Computed values

F interstitial at the Al-core 30° Shockley partial dislocation in aluminium phosphide (AlP) [F$\bar{4}$3m] (Burgers vector 1/6⟨112⟩, line along ⟨110⟩, glide plane (111), core structure: glide set, with its core atoms paired along the line, one defect per 15.5 Å of line) was studied in DFT-r2SCAN, where its distance from F to its nearest atom (in the bulk, charge -1) equals 2.00 Å and its Löwdin charge of F (in the bulk, charge -1) equals -0.49 e.